{"formula": "Mg4TiPt5", "sg": "P4/mmm", "xc": "PET-OMAD-S (machine-learned potential)", "elastic tensor component C44 [GPa]": 82.66, "Poisson's ratio ν_H in the Hill approximation": 0.308, "v_L (polycrystal) [km s⁻¹]": 4.149, "polycrystalline transverse sound velocity [km s⁻¹]": 2.186, "θ_D from elastic constants [K]": 292.8}
{"formula": "Tl5BiTe4", "sg": "C2/m", "xc": "DFT-PBEsol", "remark": "without LO-TO splitting", "highest optical phonon frequency at Γ [cm-1]": 109}